Calculated properties

[r2SCAN meta-GGA] ordered Hf0.5Zr0.5O2 in Pc, defect pair of a missing Zr atom and a F-on-O substitution, polar orthorhombic phase, Hf and Zr in alternate (001) planes, charge -3, on the O site with 2 Zr at 2.04 to 2.16 Å and 1 Hf at 2.13 Å (remark: such values missed their lab check, which had only other elements): initial-state Zr 3d binding-energy shift from the perfect crystal (one atom 2.9 Å from the defect's centre) = -0.20 eV, initial-state Zr 3d binding-energy shift from the perfect crystal (one atom 3.5 Å from the defect's centre) = -0.76 eV
[RPBE] nickel disilicide in Fm-3m, missing Ni atom (remark: the same calculation in r2SCAN missed its lab check on diffusion in compounds; which defect holds an off-stoichiometry is unsure): effective formation energy (stoichiometric crystal at 300 °C) = 0.76 eV